{"formula": "A-lanthana", "case": "nitrogen on the oxygen site, charge 0, spin 1/2, on the O site with 6 La at a mean 2.73 Å, about D3d symmetry, nucleus: La with 6 O at 2.35 to 2.73 Å and 1 N at 2.76 Å, 2.76 Å from the atom with the most spin, mean of 6 alike", "xc": "HSE06", "remark": "the isotropic part lacks core polarization", "¹³⁹La isotropic hyperfine coupling constant [MHz]": 4.44, "b(¹³⁹La) (A∥ = a_iso + 2b) [MHz]": 9.59}